According to r²SCAN, Pb substituting for Si (site 3 of 4) in tetragonal SnSi<sub>7</sub>Ge<sub>8</sub> (P-4m2) (sublattice concentration 1/14) has a calculated largest energy gap near the Fermi level of 0.342 eV and a calculated energy gap between occupied and unoccupied states of 0.342 eV.
According to DD-RSH-CAM, In substituting for Al in AgAlSe2O8 (C2/m) (1 in 4) has a calculated largest energy gap near the Fermi level of 6.088 eV and a calculated energy gap between occupied and unoccupied states of 6.088 eV.